Relaxed structures from a DFT study of Si on S's site in Ge4Se3S (P-1)

They can include metastable forms and reference structures, such as a clean host or a free molecule. Learned potentials proposed many of the starting structures, and made any amorphous part.

A periodic cell (Ge32S7Se24Si, charge -1, net moment 1 μB), relaxed in HSE06:
64
Lattice="-11.7588 0.0165 -0.0215 3.5389 -2.9523 -10.8487 -3.7098 -11.5476 0.0072" pbc="T T T"
Ge -6.973 -7.567 -9.649
Ge -11.741 -13.469 -9.496
Ge -5.884 -13.456 -9.508
Ge -9.332 -10.514 -9.466
Ge -1.06 -7.707 -9.493
Ge -4.585 -4.807 -9.539
Ge -3.41 -10.6 -9.409
Se -1.108 -5.177 -9.258
Se -7.049 -5.107 -9.32
Ge 1.425 -4.839 -9.349
Se -8.384 -13.799 -9.24
Se -2.473 -13.844 -9.203
Se -5.931 -10.933 -9.228
Se -0.073 -10.934 -9.197
Se -3.562 -8.074 -9.223
Se -9.482 -7.982 -9.25
S -4.071 -5.173 -7.155
S -8.856 -10.887 -7.107
Se -6.54 -7.958 -7.116
S -2.986 -10.972 -7.046
Se -0.667 -8.022 -6.992
S -10.069 -5.129 -6.992
Se -1.731 -2.26 -7.027
Se -7.636 -2.105 -6.99
Ge -8.826 -13.297 -6.752
Ge -6.48 -10.464 -6.766
Ge -4.046 -7.543 -6.756
Ge -1.691 -4.817 -6.762
Ge -12.367 -10.565 -6.704
Ge -9.91 -7.526 -6.74
Ge 0.784 -1.839 -6.712
Ge -7.832 -4.515 -6.06
Ge 0.396 -4.049 -4.18
Ge -8.898 -1.15 -4.152
Ge -3.041 -1.163 -4.179
Ge -4.331 -9.817 -4.146
Ge -10.237 -9.699 -4.142
Ge -2.048 -6.974 -4.137
Ge -7.93 -6.886 -4.119
Ge -5.492 -3.929 -4.077
Si -8.946 -3.608 -3.995
Se -10.151 -12.233 -3.857
Se -11.305 -6.54 -3.856
Se -4.252 -12.323 -3.77
S -1.969 -9.365 -3.761
S -7.864 -9.302 -3.829
Se -5.432 -6.468 -3.821
S -3.099 -3.566 -3.805
Se -4.896 -9.364 -1.669
Se -11.853 -3.655 -1.711
Se -9.358 -0.694 -1.69
Se -3.543 -0.661 -1.686
Se -10.754 -9.359 -1.65
Se -2.505 -6.455 -1.639
Se -8.361 -6.429 -1.647
Se -5.979 -3.561 -1.617
Ge -7.405 -9.687 -1.463
Ge -8.503 -3.886 -1.548
Ge -13.267 -9.711 -1.418
Ge -2.625 -3.914 -1.444
Ge -4.986 -6.851 -1.324
Ge -10.849 -6.821 -1.34
Ge -6.031 -1.035 -1.335
Ge -0.049 -1.188 -1.179

A periodic cell (Ge32S7Se24Si, charge -2), relaxed in HSE06:
64
Lattice="-11.7588 0.0165 -0.0215 3.5389 -2.9523 -10.8487 -3.7098 -11.5476 0.0072" pbc="T T T"
Ge -6.975 -7.558 -9.689
Ge -4.587 -4.813 -9.571
Ge -11.722 -13.466 -9.501
Ge -5.882 -13.461 -9.515
Ge -9.331 -10.507 -9.479
Ge -1.036 -7.709 -9.492
Ge -3.397 -10.607 -9.412
Se -1.094 -5.184 -9.27
Se -7.044 -5.106 -9.342
Ge 1.443 -4.848 -9.345
Se -2.453 -13.85 -9.198
Se -8.379 -13.802 -9.236
Se -5.921 -10.939 -9.225
Se -0.07 -10.932 -9.242
Se -3.54 -8.087 -9.216
Se -9.484 -7.978 -9.244
S -4.054 -5.183 -7.179
S -8.846 -10.881 -7.114
Se -6.532 -7.958 -7.142
S -2.958 -10.98 -7.048
Se -0.66 -8.028 -6.993
S -10.067 -5.128 -6.993
Se -1.715 -2.269 -7.039
Se -7.623 -2.09 -6.997
Ge -6.474 -10.453 -6.769
Ge -4.045 -7.539 -6.759
Ge -1.669 -4.825 -6.768
Ge -8.822 -13.287 -6.745
Ge -12.333 -10.598 -6.71
Ge -9.912 -7.516 -6.727
Ge 0.796 -1.839 -6.707
Ge -7.819 -4.513 -5.987
Ge -12.684 -12.677 -4.241
Ge 0.405 -4.019 -4.221
Ge -3.087 -1.139 -4.159
Ge -4.341 -9.801 -4.145
Ge -10.234 -9.739 -4.136
Ge -2.023 -6.962 -4.145
Ge -7.958 -6.848 -4.047
Ge -5.549 -3.908 -4.022
Si -8.941 -3.575 -3.952
Se -10.146 -12.261 -3.859
Se -11.287 -6.552 -3.86
Se -4.28 -12.31 -3.788
S -7.87 -9.29 -3.823
S -1.983 -9.346 -3.763
Se -5.453 -6.446 -3.805
S -3.142 -3.535 -3.803
Se -4.897 -9.355 -1.669
Se -2.5 -6.423 -1.656
Se -11.867 -3.636 -1.734
Se -9.382 -0.685 -1.729
Se -3.545 -0.657 -1.666
Se -10.765 -9.377 -1.648
Se -8.352 -6.471 -1.585
Ge -8.496 -3.922 -1.557
Se -5.974 -3.567 -1.57
Ge -7.41 -9.681 -1.463
Ge -2.629 -3.884 -1.45
Ge -13.286 -9.728 -1.427
Ge -10.858 -6.842 -1.354
Ge -6.046 -1.029 -1.352
Ge -4.973 -6.839 -1.319
Ge -0.059 -1.171 -1.21

A periodic cell (Ge32S7Se24Si, net moment 2 μB), relaxed in HSE06:
64
Lattice="-11.7588 0.0165 -0.0215 3.5389 -2.9523 -10.8487 -3.7098 -11.5476 0.0072" pbc="T T T"
Ge -6.953 -7.635 -9.562
Ge -11.777 -13.431 -9.538
Ge -5.866 -13.431 -9.505
Ge -9.335 -10.57 -9.459
Ge -1.075 -7.671 -9.48
Ge -4.53 -4.808 -9.453
Ge -3.426 -10.572 -9.393
Ge 1.353 -4.805 -9.426
Se -9.457 -8.034 -9.254
Se -8.368 -13.809 -9.242
Se -2.5 -13.823 -9.181
Se -5.952 -10.905 -9.202
Se -0.087 -10.928 -9.173
Se -3.568 -8.043 -9.17
Se -7.046 -5.121 -9.247
Se -1.155 -5.141 -9.193
S -8.874 -10.929 -7.097
Se -6.562 -7.969 -7.058
S -9.94 -5.177 -7.078
S -4.11 -5.134 -7.086
S -2.999 -10.942 -7.031
Se -0.647 -8.019 -6.981
Se -7.611 -2.232 -7.042
Se -1.75 -2.211 -7.008
Ge -8.797 -13.34 -6.753
Ge -9.878 -7.591 -6.753
Ge -2.941 -13.351 -6.671
Ge -12.384 -10.551 -6.691
Ge -6.506 -10.507 -6.73
Ge -4.058 -7.524 -6.699
Ge -7.571 -4.767 -6.719
Ge -1.713 -4.749 -6.689
Ge -11.222 -4.091 -4.325
Ge -8.805 -1.266 -4.2
Ge -3.119 -1.141 -4.155
Ge -10.231 -9.686 -4.132
Ge -4.371 -9.746 -4.135
Ge -2.04 -6.961 -4.137
Ge -7.992 -6.776 -4.051
Ge -5.633 -3.873 -4.015
Se -11.281 -6.572 -3.852
Si -8.798 -3.732 -3.89
Se -4.298 -12.27 -3.843
Se -10.111 -12.239 -3.842
S -1.999 -9.351 -3.777
S -7.89 -9.257 -3.808
Se -5.49 -6.4 -3.824
S -3.147 -3.526 -3.819
Se -11.816 -3.621 -1.835
Se -9.395 -0.714 -1.766
Se -4.921 -9.321 -1.659
Se -2.51 -6.433 -1.66
Se -3.556 -0.631 -1.653
Se -10.777 -9.354 -1.643
Se -8.37 -6.437 -1.555
Ge -7.436 -9.644 -1.459
Ge -2.582 -3.883 -1.505
Se -5.944 -3.541 -1.516
Ge -13.288 -9.733 -1.446
Ge -8.443 -3.903 -1.423
Ge -0.113 -1.149 -1.382
Ge -10.882 -6.818 -1.325
Ge -4.996 -6.807 -1.333
Ge -6.039 -0.997 -1.309

A periodic cell (Ge32S7Se24Si, charge +4), relaxed in DD-RSH-CAM:
64
Lattice="-11.7588 0.0165 -0.0215 3.5389 -2.9523 -10.8487 -3.7098 -11.5476 0.0072" pbc="T T T"
Ge -11.921 -13.401 -9.794
Ge -3.521 -10.631 -9.588
Ge -5.845 -13.462 -9.531
Ge -9.268 -10.608 -9.461
Ge -0.935 -7.73 -9.436
Ge -6.983 -7.634 -9.399
Ge 1.376 -4.884 -9.382
Ge -4.537 -4.785 -9.369
Se -2.565 -13.882 -9.225
Se -8.365 -13.83 -9.236
Se -5.997 -10.942 -9.158
Se -9.452 -8.062 -9.209
Se -3.488 -8.071 -9.199
Se -0.104 -10.941 -9.125
Se -1.135 -5.223 -9.143
Se -7.045 -5.106 -9.142
S -8.832 -10.913 -7.106
S -3.123 -10.913 -7.129
Se -7.494 -2.312 -7.091
S -9.947 -5.217 -7.01
Se -1.711 -2.285 -6.989
Se -0.625 -8.173 -6.854
Se -6.536 -7.974 -6.936
S -3.988 -5.198 -6.944
Ge -8.665 -13.309 -6.764
Ge -2.955 -13.343 -6.772
Ge -0.877 -10.595 -6.846
Ge -9.805 -7.644 -6.678
Ge -7.586 -4.911 -6.671
Ge -6.482 -10.544 -6.647
Ge -4.031 -7.612 -6.596
Ge -1.546 -4.826 -6.643
Ge -12.018 -12.493 -5.2
Ge -5.123 -4.209 -4.801
Ge -3.058 -1.249 -4.176
Se -9.916 -11.861 -4.147
Ge -10.214 -9.332 -4.077
Ge -1.899 -6.965 -4.063
Ge -4.324 -9.77 -4.039
Ge 0.342 -3.736 -4.004
Ge -7.847 -6.746 -3.945
S -1.932 -9.428 -3.787
Se -5.307 -6.571 -3.833
S -2.975 -3.667 -3.801
Se -4.268 -12.338 -3.747
S -7.85 -9.14 -3.725
Se -11.157 -6.358 -3.748
Si -9.248 -2.361 -3.365
Se -7.183 -3.292 -2.699
Ge -6.344 -0.969 -1.705
Se -3.739 -0.774 -1.73
Se -10.786 -9.381 -1.578
Se -2.386 -6.572 -1.563
Se -9.516 -0.848 -1.57
Ge -13.286 -9.736 -1.492
Se -4.893 -9.39 -1.529
Se -11.923 -3.568 -1.543
Ge -7.462 -9.766 -1.38
Se -8.344 -6.554 -1.408
Ge -2.67 -4.039 -1.407
Ge -4.899 -6.843 -1.321
Ge -10.888 -6.835 -1.248
Ge -0.3 -1.081 -1.246
Ge -8.438 -4.244 -0.456

A periodic cell (Ge32S7Se24Si, charge +3, net moment 1 μB), relaxed in DD-RSH-CAM:
64
Lattice="-11.7588 0.0165 -0.0215 3.5389 -2.9523 -10.8487 -3.7098 -11.5476 0.0072" pbc="T T T"
Ge -11.897 -13.323 -9.768
Ge -5.829 -13.464 -9.509
Ge -9.315 -10.56 -9.458
Ge -3.458 -10.625 -9.516
Ge -0.964 -7.632 -9.476
Ge -7.021 -7.661 -9.39
Ge -4.545 -4.787 -9.382
Ge 1.345 -4.775 -9.405
Se -8.359 -13.828 -9.244
Se -2.553 -13.78 -9.207
Se -5.96 -10.935 -9.184
Se -0.106 -10.871 -9.152
Se -9.496 -8.023 -9.171
Se -3.502 -8.049 -9.201
Se -7.059 -5.13 -9.168
Se -1.178 -5.114 -9.198
S -8.83 -10.939 -7.104
S -3.07 -10.851 -7.091
Se -7.501 -2.303 -7.104
S -4.016 -5.18 -6.956
S -9.972 -5.108 -7.035
Se -1.705 -2.224 -6.974
Se -6.545 -7.985 -6.93
Se -0.688 -7.918 -6.932
Ge -8.67 -13.323 -6.763
Ge -2.932 -13.25 -6.725
Ge -6.473 -10.556 -6.687
Ge -0.762 -10.457 -6.742
Ge -7.594 -4.86 -6.721
Ge -1.562 -4.79 -6.68
Ge -4.048 -7.59 -6.583
Ge -9.914 -7.515 -6.648
Ge -12.178 -12.64 -5.119
Ge -5.169 -4.208 -4.763
Ge -3.061 -1.237 -4.193
Se -10.001 -11.991 -4.104
Ge -4.331 -9.794 -4.079
Ge -10.216 -9.475 -4.148
Ge -1.927 -6.975 -4.09
Ge -7.878 -6.808 -4.008
Se -5.333 -6.59 -3.85
Ge -11.303 -3.825 -3.938
Se -4.262 -12.342 -3.777
S -1.929 -9.435 -3.826
S -7.859 -9.202 -3.759
Se -11.171 -6.416 -3.755
S -2.995 -3.663 -3.832
Si -9.052 -2.625 -3.243
Se -6.936 -3.397 -2.458
Se -3.693 -0.773 -1.723
Se -10.788 -9.417 -1.638
Se -4.894 -9.388 -1.576
Se -2.405 -6.572 -1.591
Se -9.479 -0.955 -1.602
Ge -6.282 -0.972 -1.624
Ge -13.27 -9.822 -1.539
Se -8.348 -6.592 -1.454
Se -11.984 -3.597 -1.505
Ge -7.454 -9.767 -1.395
Ge -2.727 -4.035 -1.446
Ge -4.91 -6.856 -1.325
Ge -0.267 -1.106 -1.269
Ge -10.873 -6.887 -1.242
Ge -8.44 -4.297 -0.456

A periodic cell (Ge32S7Se24Si, charge +2), relaxed in DD-RSH-CAM:
64
Lattice="-11.7588 0.0165 -0.0215 3.5389 -2.9523 -10.8487 -3.7098 -11.5476 0.0072" pbc="T T T"
Ge -7.016 -7.565 -9.593
Ge -11.781 -13.419 -9.484
Ge -5.906 -13.401 -9.541
Ge -9.305 -10.599 -9.466
Ge -0.995 -7.604 -9.54
Ge -3.412 -10.631 -9.406
Ge 1.277 -4.725 -9.446
Se -9.471 -8.022 -9.313
Ge -4.598 -4.693 -9.335
Se -2.537 -13.778 -9.155
Se -8.416 -13.73 -9.199
Se -5.944 -10.864 -9.24
Se -0.065 -10.903 -9.179
Se -3.509 -8.04 -9.174
Se -7.117 -5.063 -9.228
Se -1.197 -5.09 -9.151
S -8.874 -10.898 -7.078
S -3.006 -10.883 -7.038
Se -6.564 -8.003 -7.029
Se -0.638 -8.014 -7.034
S -9.867 -5.222 -7.027
S -4.316 -5.031 -6.968
Se -7.646 -2.24 -6.964
Se -1.799 -2.158 -7.007
Ge -9.889 -7.693 -6.807
Ge -8.826 -13.295 -6.683
Ge -6.483 -10.582 -6.734
Ge -12.376 -10.545 -6.697
Ge -7.439 -4.75 -6.739
Ge -3.004 -13.306 -6.64
Ge -1.816 -4.674 -6.637
Ge -4.125 -7.379 -6.533
Ge 0.613 -4.427 -5.052
Ge -7.726 -7.138 -4.699
Ge -2.139 -7.009 -4.159
Ge -10.258 -9.794 -4.15
Ge -4.352 -9.795 -4.118
Ge -5.449 -3.974 -4.081
Ge -3.095 -1.127 -4.14
Se -11.405 -6.694 -4.034
S -7.846 -9.41 -3.88
Se -5.331 -6.538 -3.876
S -3.049 -3.566 -3.862
Ge -8.986 -1.342 -3.882
Se -10.209 -12.357 -3.753
Se -4.277 -12.316 -3.814
S -1.988 -9.378 -3.784
Si -9.609 -3.81 -3.229
Se -8.608 -5.781 -2.21
Se -10.728 -9.27 -1.667
Se -11.491 -3.557 -1.74
Se -4.854 -9.398 -1.632
Se -2.466 -6.435 -1.636
Ge -2.462 -3.915 -1.557
Se -3.528 -0.605 -1.623
Ge -7.39 -9.626 -1.489
Ge -10.948 -6.692 -1.519
Se -5.726 -3.561 -1.499
Se -9.429 -0.574 -1.505
Ge -13.269 -9.588 -1.42
Ge -4.958 -6.881 -1.331
Ge -0.121 -1.066 -1.302
Ge -5.984 -1.026 -1.264
Ge -8.026 -3.91 -0.479

A periodic cell (Ge32S7Se24Si, charge +1, net moment 1 μB), relaxed in DD-RSH-CAM:
64
Lattice="-11.7588 0.0165 -0.0215 3.5389 -2.9523 -10.8487 -3.7098 -11.5476 0.0072" pbc="T T T"
Ge -11.779 -13.43 -9.488
Ge -5.917 -13.405 -9.541
Ge -6.936 -7.659 -9.544
Ge -1.061 -7.635 -9.511
Ge -9.324 -10.585 -9.439
Ge -3.438 -10.554 -9.408
Ge -4.546 -4.777 -9.44
Ge 1.304 -4.746 -9.413
Se -8.415 -13.783 -9.218
Se -5.973 -10.874 -9.206
Se -0.08 -10.925 -9.156
Se -9.438 -8.029 -9.245
Se -3.557 -8.006 -9.185
Se -7.068 -5.126 -9.248
Se -1.181 -5.101 -9.159
Se -2.529 -13.798 -9.135
S -8.888 -10.92 -7.062
S -3.025 -10.889 -7.034
Se -6.556 -7.968 -7.023
Se -0.635 -7.993 -7.015
S -9.817 -5.252 -7.001
S -4.198 -5.104 -7.04
Se -7.632 -2.259 -6.988
Se -1.8 -2.157 -7.013
Ge -7.381 -4.789 -6.751
Ge -8.821 -13.329 -6.709
Ge -6.508 -10.522 -6.713
Ge -9.859 -7.727 -6.727
Ge -4.06 -7.5 -6.675
Ge -1.771 -4.681 -6.663
Ge -3.002 -13.281 -6.636
Ge -0.64 -10.543 -6.649
Ge -11.039 -4.435 -5.037
Ge -6.82 -12.671 -4.184
Ge -2.073 -6.936 -4.178
Ge -5.405 -3.988 -4.167
Ge -10.285 -9.774 -4.139
Ge -4.429 -9.699 -4.103
Ge -7.898 -6.948 -4.147
Ge -12.873 -12.614 -4.036
Se -11.292 -6.665 -3.94
S -3.006 -3.565 -3.923
Se -10.331 -12.328 -3.797
Se -4.324 -12.229 -3.789
S -7.89 -9.356 -3.803
S -2.049 -9.295 -3.769
Se -5.366 -6.526 -3.834
Si -9.558 -3.44 -3.344
Se -11.487 -3.481 -1.849
Se -2.434 -6.383 -1.667
Se -5.841 -3.613 -1.656
Se -3.598 -0.694 -1.676
Se -10.817 -9.318 -1.644
Se -4.924 -9.343 -1.604
Se -8.303 -6.544 -1.626
Ge -2.394 -3.868 -1.633
Se -9.514 -0.483 -1.598
Ge -7.452 -9.703 -1.42
Ge -13.36 -9.519 -1.407
Ge -10.832 -6.785 -1.367
Ge -4.951 -6.8 -1.307
Ge -6.071 -1.08 -1.323
Ge -0.18 -1.047 -1.284
Ge -8.283 -4.083 -1.23

A periodic cell (Ge32S7Se24Si), relaxed in DD-RSH-CAM:
64
Lattice="-11.7588 0.0165 -0.0215 3.5389 -2.9523 -10.8487 -3.7098 -11.5476 0.0072" pbc="T T T"
Ge -11.776 -13.446 -9.481
Ge -5.921 -13.412 -9.539
Ge -6.928 -7.705 -9.54
Ge -1.073 -7.627 -9.492
Ge -4.551 -4.805 -9.479
Ge -9.329 -10.6 -9.445
Ge -3.44 -10.535 -9.402
Ge 1.312 -4.765 -9.413
Se -9.446 -8.051 -9.253
Se -7.072 -5.16 -9.296
Se -8.418 -13.792 -9.231
Se -5.973 -10.879 -9.197
Se -0.083 -10.945 -9.162
Se -3.566 -7.999 -9.162
Se -2.521 -13.813 -9.127
Se -1.176 -5.098 -9.144
S -8.884 -10.93 -7.067
S -4.243 -5.101 -7.075
S -3.017 -10.884 -7.027
Se -6.57 -7.973 -7.006
Se -0.636 -7.983 -7.001
S -9.803 -5.267 -7.036
Se -7.621 -2.285 -6.99
Se -1.796 -2.164 -7.012
Ge -7.353 -4.83 -6.786
Ge -8.812 -13.341 -6.719
Ge -12.393 -10.522 -6.663
Ge -6.511 -10.526 -6.705
Ge -9.857 -7.727 -6.735
Ge -4.084 -7.474 -6.663
Ge -3.009 -13.277 -6.629
Ge -1.789 -4.692 -6.629
Ge -11.043 -4.383 -5.07
Ge -6.832 -12.658 -4.174
Ge -2.039 -6.937 -4.17
Ge -12.863 -12.617 -4.13
Ge -10.27 -9.772 -4.13
Ge -4.419 -9.694 -4.101
Ge -7.928 -6.888 -4.052
Ge -5.451 -3.952 -4.09
Se -11.259 -6.657 -3.94
S -3.032 -3.55 -3.928
Se -10.285 -12.323 -3.821
Se -4.323 -12.231 -3.81
S -7.885 -9.323 -3.792
S -2.037 -9.301 -3.777
Se -5.381 -6.495 -3.808
Si -9.449 -3.465 -3.444
Se -11.439 -3.51 -1.94
Se -2.418 -6.369 -1.659
Ge -2.341 -3.852 -1.657
Se -3.585 -0.683 -1.664
Se -10.806 -9.331 -1.636
Se -4.913 -9.333 -1.601
Se -8.292 -6.53 -1.553
Se -5.836 -3.602 -1.607
Se -9.489 -0.517 -1.644
Ge -7.444 -9.691 -1.421
Ge -13.348 -9.562 -1.417
Ge -10.831 -6.788 -1.381
Ge -4.935 -6.785 -1.296
Ge -8.346 -4.02 -1.258
Ge -6.069 -1.065 -1.346
Ge -0.14 -1.098 -1.31

A periodic cell (Ge32S7Se24Si, charge -1, net moment 1 μB), relaxed in DD-RSH-CAM:
64
Lattice="-11.7588 0.0165 -0.0215 3.5389 -2.9523 -10.8487 -3.7098 -11.5476 0.0072" pbc="T T T"
Ge -6.976 -7.568 -9.661
Ge -11.742 -13.468 -9.512
Ge -5.885 -13.458 -9.518
Ge -9.33 -10.517 -9.472
Ge -1.061 -7.709 -9.501
Ge -4.582 -4.808 -9.544
Ge -3.407 -10.604 -9.411
Ge 1.427 -4.843 -9.354
Se -1.11 -5.177 -9.26
Se -7.052 -5.105 -9.319
Se -8.387 -13.798 -9.239
Se -2.477 -13.844 -9.204
Se -5.932 -10.933 -9.228
Se -0.076 -10.931 -9.202
Se -3.565 -8.074 -9.221
Se -9.487 -7.982 -9.25
S -4.071 -5.17 -7.153
S -8.857 -10.885 -7.104
Se -6.544 -7.953 -7.117
S -2.988 -10.971 -7.041
Se -0.672 -8.022 -6.99
S -10.07 -5.128 -6.991
Se -1.734 -2.257 -7.027
Se -7.636 -2.104 -6.997
Ge -6.481 -10.463 -6.757
Ge -1.689 -4.817 -6.752
Ge -8.826 -13.294 -6.741
Ge -12.367 -10.569 -6.693
Ge -9.912 -7.525 -6.729
Ge -4.047 -7.54 -6.745
Ge 0.784 -1.838 -6.702
Ge -7.826 -4.519 -6.063
Ge -4.33 -9.818 -4.156
Ge -10.236 -9.699 -4.151
Ge 0.396 -4.049 -4.186
Ge -3.042 -1.165 -4.192
Ge -8.905 -1.141 -4.169
Ge -2.05 -6.976 -4.147
Ge -7.93 -6.884 -4.127
Ge -5.495 -3.929 -4.084
Si -8.94 -3.607 -3.99
Se -10.149 -12.235 -3.857
Se -11.305 -6.544 -3.856
Se -4.251 -12.327 -3.77
S -1.969 -9.366 -3.764
S -7.862 -9.303 -3.835
Se -5.429 -6.469 -3.822
S -3.099 -3.568 -3.81
Se -4.896 -9.365 -1.67
Se -11.853 -3.657 -1.71
Se -9.355 -0.694 -1.691
Se -3.54 -0.66 -1.688
Se -10.752 -9.36 -1.648
Se -2.502 -6.454 -1.638
Se -8.355 -6.435 -1.642
Se -5.975 -3.563 -1.612
Ge -7.408 -9.684 -1.461
Ge -8.501 -3.891 -1.537
Ge -13.27 -9.709 -1.412
Ge -2.63 -3.91 -1.439
Ge -4.985 -6.851 -1.313
Ge -10.847 -6.819 -1.329
Ge -6.03 -1.033 -1.326
Ge -0.046 -1.188 -1.163

A periodic cell (Ge32S7Se24Si, charge -2), relaxed in DD-RSH-CAM:
64
Lattice="-11.7588 0.0165 -0.0215 3.5389 -2.9523 -10.8487 -3.7098 -11.5476 0.0072" pbc="T T T"
Ge -6.978 -7.559 -9.701
Ge -4.584 -4.813 -9.574
Ge -11.723 -13.465 -9.516
Ge -5.883 -13.462 -9.526
Ge -9.33 -10.51 -9.483
Ge -1.036 -7.711 -9.5
Ge -3.394 -10.609 -9.415
Ge 1.445 -4.851 -9.351
Se -1.095 -5.183 -9.273
Se -7.048 -5.103 -9.342
Se -2.457 -13.851 -9.199
Se -8.383 -13.801 -9.235
Se -5.921 -10.939 -9.226
Se -0.073 -10.93 -9.247
Se -3.543 -8.086 -9.214
Se -9.488 -7.979 -9.243
S -4.055 -5.18 -7.176
S -8.847 -10.88 -7.109
Se -6.535 -7.953 -7.144
S -2.959 -10.979 -7.044
Se -0.665 -8.028 -6.991
S -10.066 -5.126 -6.993
Se -1.717 -2.266 -7.04
Se -7.624 -2.089 -7.002
Ge -6.475 -10.452 -6.761
Ge -1.668 -4.825 -6.759
Ge -8.821 -13.286 -6.733
Ge -12.333 -10.602 -6.699
Ge -9.914 -7.514 -6.716
Ge -4.045 -7.536 -6.749
Ge 0.796 -1.837 -6.697
Ge -7.812 -4.517 -5.993
Ge -12.683 -12.676 -4.25
Ge -4.34 -9.802 -4.155
Ge -2.026 -6.965 -4.158
Ge 0.402 -4.022 -4.227
Ge -3.087 -1.141 -4.171
Ge -10.232 -9.736 -4.146
Ge -7.958 -6.845 -4.057
Ge -5.553 -3.908 -4.029
Se -10.143 -12.261 -3.861
Se -11.286 -6.557 -3.86
Si -8.937 -3.58 -3.947
Se -4.277 -12.315 -3.788
S -7.868 -9.289 -3.828
S -1.982 -9.348 -3.766
Se -5.45 -6.448 -3.806
S -3.144 -3.537 -3.807
Se -4.896 -9.356 -1.67
Se -2.497 -6.423 -1.658
Se -11.867 -3.64 -1.732
Se -9.378 -0.684 -1.73
Se -3.542 -0.656 -1.669
Se -10.762 -9.378 -1.646
Se -8.347 -6.473 -1.583
Se -5.971 -3.568 -1.566
Ge -7.413 -9.678 -1.46
Ge -8.495 -3.922 -1.54
Ge -13.288 -9.723 -1.42
Ge -2.634 -3.881 -1.446
Ge -10.857 -6.841 -1.342
Ge -4.972 -6.839 -1.308
Ge -6.045 -1.027 -1.34
Ge -0.057 -1.172 -1.196

A periodic cell (Ge32S7Se24Si), relaxed in DD-RSH-CAM:
64
Lattice="-11.7588 0.0165 -0.0215 3.5389 -2.9523 -10.8487 -3.7098 -11.5476 0.0072" pbc="T T T"
Ge -11.778 -13.433 -9.551
Ge -6.953 -7.635 -9.575
Ge -5.867 -13.433 -9.516
Ge -9.333 -10.573 -9.464
Ge -1.075 -7.673 -9.489
Ge -4.528 -4.812 -9.458
Ge -3.422 -10.576 -9.395
Ge 1.356 -4.809 -9.431
Se -9.459 -8.034 -9.255
Se -7.047 -5.12 -9.251
Se -8.372 -13.81 -9.241
Se -2.503 -13.824 -9.18
Se -5.953 -10.905 -9.201
Se -0.088 -10.927 -9.175
Se -3.571 -8.045 -9.167
Se -1.155 -5.14 -9.194
S -8.875 -10.928 -7.093
Se -6.566 -7.965 -7.06
S -9.94 -5.176 -7.074
S -4.112 -5.132 -7.082
S -2.999 -10.941 -7.025
Se -0.651 -8.015 -6.979
Se -7.614 -2.229 -7.045
Se -1.754 -2.208 -7.008
Ge -2.942 -13.351 -6.659
Ge -8.796 -13.339 -6.742
Ge -12.383 -10.551 -6.68
Ge -6.507 -10.506 -6.72
Ge -9.878 -7.591 -6.743
Ge -4.06 -7.521 -6.687
Ge -7.571 -4.766 -6.707
Ge -1.713 -4.748 -6.678
Ge -11.21 -4.093 -4.335
Ge -8.812 -1.262 -4.221
Ge -3.12 -1.143 -4.165
Ge -10.229 -9.687 -4.141
Ge -4.371 -9.747 -4.145
Ge -2.042 -6.962 -4.149
Ge -7.995 -6.77 -4.059
Ge -5.64 -3.871 -4.021
Se -11.28 -6.576 -3.85
Si -8.778 -3.736 -3.894
Se -4.296 -12.273 -3.841
Se -10.109 -12.241 -3.841
S -1.999 -9.352 -3.781
S -7.888 -9.257 -3.814
Se -5.489 -6.401 -3.825
S -3.15 -3.528 -3.823
Se -11.815 -3.622 -1.839
Se -9.393 -0.714 -1.769
Se -4.92 -9.321 -1.66
Se -2.508 -6.432 -1.662
Se -3.553 -0.631 -1.654
Se -10.776 -9.355 -1.642
Se -8.365 -6.442 -1.552
Ge -7.439 -9.641 -1.459
Ge -2.586 -3.879 -1.503
Se -5.941 -3.542 -1.513
Ge -13.291 -9.732 -1.441
Ge -8.447 -3.903 -1.415
Ge -0.111 -1.15 -1.369
Ge -10.88 -6.816 -1.312
Ge -4.996 -6.804 -1.323
Ge -6.039 -0.996 -1.299
